OFR2 gives substitutional tin on the silicon site in hafnium silicide Hf3Si2 (space group P4/mbm) (1 in 12) (remark: doubtful: it includes the strain energy of another functional's geometry) a substitutional energy of 1.54 eV.